First-principles data

Q: What does MS0 give for C32H34N2O2Te2 [P-1, No. 2]?
A: The calculated band gap is 0.66 eV.

Task: estimate the MS-B86bl result for Ru6Co [R-3m, No. 166] (at 1.5 GPa).
Answer: calculated band gap 0.00 eV

Q: What does HISS give for Ru6Cu2IrCo6 [Cm] (+1.6% uniaxial strain along [001], other dimensions held) (remark: not the ground state)?
A: The calculated band gap is 0.00 eV.

In the lab, unstrained Cu2HgGeS4 (high-temperature orthorhombic, Pmn21) shows a band gap of 1.6 eV.
Q: What does HSE12+SOC give for stannite Cu2HgGeS4 (+1% biaxial strain in the (100) plane)?
A: The calculated band gap is 1.59 eV.

Task: estimate the HISS+SOC result for Pt2AgAuGa4 [Pm, No. 6] (+1% biaxial strain in the (010) plane).
Answer: calculated band gap 0.00 eV

Task: estimate the DFT-LDA result for Cs2NbI6 [Fm-3m, No. 225] (+1.2% biaxial strain in the (110) plane) (remark: doubtful: a missing or small moment may come from starting with too little spin, or none).
Answer: calculated band gap 0.00 eV

As measured, unstrained SrSnO3 (perovskite, Pnma) has an optical gap of 4.06 eV.
Task: estimate the PBE0 result for tetragonal SrSnO3 (+3% biaxial strain in the (001) plane).
Answer: calculated band gap 3.66 eV

Q: What does GW (G₀W₀@r²SCAN) give for CsAuC2 [P42/mmc, No. 131]?
A: The calculated band gap is 3.48 eV.

Q: What does r2SCAN meta-GGA give for ZnAlSbS [R3m, No. 160]?
A: The calculated band gap is 0.22 eV.

Task: estimate the HSE06 hybrid DFT result for SnPb2TeO4Br2 [Amm2, No. 38].
Answer: calculated band gap 2.26 eV

Task: estimate the HSE06 hybrid DFT result for MoCu [Pm-3m, No. 221].
Answer: calculated band gap 0.00 eV

Q: What does HLE17 give for PbTa2O6 [P4/mmm, No. 123]?
A: The calculated band gap is 2.30 eV.

Task: estimate the rVV10 result for C5H4P2O3Se2 [P-1] (at 2 GPa).
Answer: calculated band gap 1.11 eV

Q: What does DD-r²SCANH give for C18H12N4 [P-1, No. 2] (at 0.5 GPa)?
A: The calculated band gap is 2.89 eV.

Task: estimate the HSE06 hybrid DFT result for LiZrRhGe [F-43m, No. 216].
Answer: calculated band gap 2.12 eV

Q: What does HSE06 hybrid DFT give for HfTiMo2O10 [P-1]?
A: The calculated band gap is 3.81 eV.

Q: What does HSE06+D3 give for C10H6S2 [P-1] (on the lattice of C10H6Se2)?
A: The calculated band gap is 3.38 eV.

Q: What does PBEsol+DMFT give for LaCrH6 [R-3m, No. 166] (remark: not the ground state)?
A: The calculated band gap is 0.94 eV.

Task: estimate the HISS result for Mo2Al3 [I4/mmm, No. 139].
Answer: calculated band gap 0.00 eV

Task: estimate the sX-LDA result for Ga4PAsSb2 [Amm2, No. 38] (at 1.5 GPa).
Answer: calculated band gap 0.43 eV

Task: estimate the HSE06 hybrid DFT result for Ga4NP3 [P3m1, No. 156] (at 12 GPa).
Answer: calculated band gap 0.22 eV

Task: estimate the HSE06 hybrid DFT result for MgHgZn2Te4 [Amm2, No. 38] (-1% biaxial strain in the (010) plane).
Answer: calculated band gap 1.37 eV

Task: estimate the r²SCAN+D3(BJ)-ATM result for C8H6N2S6 [P21/c].
Answer: calculated band gap 0.67 eV

Task: estimate the BEEF-vdW result for FePd4Ni4 [I4/mmm, No. 139] (+3% biaxial strain in the (110) plane, other dimensions held).
Answer: calculated band gap 0.00 eV